1. PtCoGeSi (Pm), (100) plane strained biaxially by +3%: DFT-PBE DOS within ~0.2 eV of EF 0.200 states/eV per atom
2. AuCu₉In₂ (Cmmm), 6 GPa: optB88-vdW DOS within ~0.4 eV of EF 0.290 states/eV per atom
3. Y₃TlZnP₄ (P4̄3m): HSE06@PBE theoretical band gap 1.47 eV
4. CO₂ (P3₁21): HSE06@PBE theoretical smallest valence-to-conduction band gap at the same k-point 8.774 eV
5. GeC (P3m1), -4.5% (0001) biaxial strain, out-of-plane dimension fixed: GFN1-xTB (tight binding) elastic strain energy 71.88 meV atom⁻¹, mean biaxial stress (tension positive) -22.78 GPa
6. Fe2CuPt3Ni2 (Pmmm): PET-OMat-S (machine-learned potential) (remark: not the ground state) enthalpy of formation -0.15 eV per atom
7. Pt₁₀Tl₂AsP (Pmmm): PET-OMAD-S (machine-learned potential) polycrystalline shear modulus in the Voigt-Reuss-Hill approximation 53.49 GPa, polycrystalline Young's modulus (Hill) 147.7 GPa
8. PbCd₂Te₃ (P3m1), same cell size and shape as HgCd₂Te₃: PET-OMat-S (machine-learned potential) (remark: without LO-TO splitting) top zone-centre optical mode 160 1/cm
9. AlGaP₂ (P4̄m2), P4̄m2 site ordering, fraction of unlike pairs = 67%: rSCAN (remark: doubtful: it includes the strain energy of another functional's geometry) configurational energy relative to the ordered P4̄m2 structure containing 22% unlike pairs 2.129 meV atom⁻¹
10. HfZr₃O₈ (Amm2), (001) plane strained biaxially by -2%: DFT-r2SCAN me* 0.93 mₑ
11. AlSc₃O₆ (R3): PET-MAD-S 1.6 (machine-learned potential) V/N 10.8 Å³ per atom
12. marcasite FeS2 (Pnnm), +1.5% biaxial strain in the (001) plane: DFT-PBE theoretical smallest valence-to-conduction band gap at the same k-point 1.008 eV